Calculated properties

AgCO3 (C2/c) by r²SCAN => first-neighbor distance r(C–O) 1.27 Å, first-neighbor distance r(Ag–O) 2.16 Å
Cs2Sr2NpO6 (C2/m, monoclinic) by r²SCAN => first-neighbor distance r(Np–O) 2.09 Å, first-neighbor distance r(Sr–O) 2.51 Å, first-neighbor distance r(Cs–O) 3.03 Å
NiPt3Ge4 (Pm, monoclinic) by r²SCAN => first-neighbor distance r(Ni–Ge) 2.41 Å, first-neighbor distance r(Pt–Ge) 2.41 Å
SrCaCu2H6 (C2/c, monoclinic) by r²SCAN => first-neighbor distance r(Cu–H) 1.59 Å, first-neighbor distance r(Ca–H) 2.18 Å, first-neighbor distance r(Sr–H) 2.49 Å
Mn2CrSe4 (P1, triclinic) by r²SCAN => first-neighbor distance r(Mn–Se) 2.44 Å, first-neighbor distance r(Cr–Se) 2.46 Å
SrCuZn11 (C2/m, monoclinic) by r²SCAN => first-neighbor distance r(Cu–Zn) 2.51 Å, minimum Zn–Zn interatomic distance 2.51 Å, first-neighbor distance r(Sr–Zn) 3.20 Å
Ba3PbZr2O9 (P-3m1, trigonal) by r²SCAN => first-neighbor distance r(Zr–O) 2.09 Å, first-neighbor distance r(Pb–O) 2.16 Å, first-neighbor distance r(Ba–O) 2.98 Å
HfZrGe (I4/mmm, tetragonal) by r²SCAN => minimum Hf–Hf interatomic distance 2.78 Å, first-neighbor distance r(Zr–Ge) 2.81 Å
RbMnPuO6 (P312) by r2SCAN+U => first-neighbor distance r(Mn–O) 1.91 Å, first-neighbor distance r(Pu–O) 2.00 Å, first-neighbor distance r(Rb–O) 2.87 Å
La4Pt3Si (Pmm2, orthorhombic) by r²SCAN => first-neighbor distance r(Pt–Si) 2.74 Å, minimum Pt–Pt interatomic distance 3.01 Å, first-neighbor distance r(La–Pt) 3.05 Å
La7SbP5 (Cmcm, orthorhombic) by r2SCAN+rVV10 => first-neighbor distance r(La–P) 2.85 Å, first-neighbor distance r(La–Sb) 3.23 Å
Ca3CoN3 (Cmcm, orthorhombic) by r²SCAN => first-neighbor distance r(Co–N) 1.77 Å, first-neighbor distance r(Ca–N) 2.30 Å
attakolite (CaMnAl4SiO3(PO4)3(OH)5) by r2SCAN+U => first-neighbor distance r(H–O) 0.97 Å, first-neighbor distance r(P–O) 1.52 Å, first-neighbor distance r(Si–O) 1.63 Å, first-neighbor distance r(Al–O) 1.82 Å, first-neighbor distance r(Mn–O) 2.11 Å, first-neighbor distance r(Ca–O) 2.44 Å
C24H28I2N4Pd (P-1, triclinic) by r2SCAN+rVV10 => first-neighbor distance r(H–C) 1.08 Å, minimum C–C interatomic distance 1.35 Å, first-neighbor distance r(N–C) 1.35 Å, first-neighbor distance r(Pd–C) 2.01 Å, first-neighbor distance r(Pd–I) 2.64 Å
CsCuInP6O18 (P-1, triclinic) by r²SCAN => first-neighbor distance r(P–O) 1.47 Å, first-neighbor distance r(Cu–O) 1.94 Å, first-neighbor distance r(In–O) 2.14 Å, first-neighbor distance r(Cs–O) 2.99 Å
ErTmO2Se (P21/m, monoclinic) by r²SCAN => first-neighbor distance r(Tm–O) 2.16 Å, first-neighbor distance r(Er–O) 2.19 Å, first-neighbor distance r(Er–Se) 2.91 Å
La3CoSn7 (Amm2, orthorhombic) by r²SCAN => first-neighbor distance r(Co–Sn) 2.49 Å, minimum Sn–Sn interatomic distance 2.95 Å, first-neighbor distance r(La–Sn) 3.24 Å
KNa5P2 (Immm) by r2SCAN+rVV10 => first-neighbor distance r(Na–P) 2.74 Å, first-neighbor distance r(K–P) 3.63 Å
K3SiH7 (C2/m, monoclinic) by r²SCAN => first-neighbor distance r(Si–H) 1.60 Å, first-neighbor distance r(K–H) 2.57 Å
CaEuP2O7 (P-1, triclinic) by r²SCAN => first-neighbor distance r(P–O) 1.50 Å, first-neighbor distance r(Ca–O) 2.29 Å, first-neighbor distance r(Eu–O) 2.50 Å
Ti3Ni7P4 (C2/m, monoclinic) by r²SCAN => first-neighbor distance r(Ni–P) 2.20 Å, first-neighbor distance r(Ti–P) 2.60 Å
In4Ga2Bi (Cmmm, orthorhombic) by r²SCAN => minimum Ga–Ga interatomic distance 2.61 Å, first-neighbor distance r(In–Ga) 2.81 Å, first-neighbor distance r(In–Bi) 3.33 Å
PdAu6 (R-3m, rhombohedral) by r²SCAN => minimum Au–Au interatomic distance 2.79 Å, first-neighbor distance r(Pd–Au) 2.80 Å
Sc2Pt2SbAs (Pm, monoclinic) by r²SCAN => first-neighbor distance r(Sc–Pt) 2.64 Å, first-neighbor distance r(Pt–As) 2.65 Å, first-neighbor distance r(Pt–Sb) 2.71 Å
PbCdS2 (R-3m, rhombohedral) by r²SCAN => first-neighbor distance r(Cd–S) 2.76 Å, first-neighbor distance r(Pb–S) 2.96 Å
Y4SiS3 (I4/mmm) by r²SCAN => first-neighbor distance r(Y–Si) 2.78 Å, first-neighbor distance r(Y–S) 2.81 Å
Mo2O3(PO4)2 (Pnma) by r²SCAN => first-neighbor distance r(P–O) 1.49 Å, first-neighbor distance r(Mo–O) 1.66 Å
Y3MgRhIr2In2 (Amm2, orthorhombic) by r²SCAN => first-neighbor distance r(Mg–Rh) 2.71 Å, first-neighbor distance r(Rh–In) 2.72 Å, first-neighbor distance r(Mg–Ir) 2.80 Å, first-neighbor distance r(Y–Rh) 2.96 Å, first-neighbor distance r(Y–Ir) 2.98 Å
CuAgZn6 (Pmm2, orthorhombic) by r²SCAN => minimum Zn–Zn interatomic distance 2.60 Å, first-neighbor distance r(Cu–Zn) 2.61 Å, first-neighbor distance r(Ag–Zn) 2.71 Å
La4Pd3Cu (Pmm2, orthorhombic) by r²SCAN => first-neighbor distance r(Pd–Cu) 2.87 Å, minimum Pd–Pd interatomic distance 3.04 Å, first-neighbor distance r(La–Pd) 3.07 Å
Rb2TlYCl6 (P21/c, monoclinic) by r2SCAN+rVV10 => first-neighbor distance r(Y–Cl) 2.63 Å, first-neighbor distance r(Tl–Cl) 3.09 Å, first-neighbor distance r(Rb–Cl) 3.23 Å
Ni3PtGa2 (Cmmm, orthorhombic) by r²SCAN => first-neighbor distance r(Ni–Ga) 2.52 Å, minimum Ni–Ni interatomic distance 2.53 Å, first-neighbor distance r(Ni–Pt) 2.58 Å